Calculated properties

Q: What does GGA-PBEsol give for Pb substituting for In in Ba3In2O5F2 in I4/mmm (1 in 4)?
A: The substitutional energy is 2.21 eV.

Q: What does PET-MAD-S 1.6 (machine-learned potential) give for In substituting for Ge in HfGeO4 in Cmmm (1 in 4)?
A: The substitutional energy is 1.48 eV.

Q: What does PW91 give for the Hf$_{Si}$ defect in CsCl-type SiRu in Pm$\bar{3}$m, No. 221 (1/16 substitution) (remark: doubtful: it includes the strain energy of another functional's geometry)?
A: The substitutional energy is -0.33 eV.

Task: estimate the r2SCAN meta-GGA result for the C$_{P}$ defect in trigonal In$_{6}$P$_{3}$SbAs$_{2}$ in P31m, No. 157 (1/9 substitution) (remark: doubtful: it includes the strain energy of another functional's geometry).
Answer: substitutional energy 3.32 eV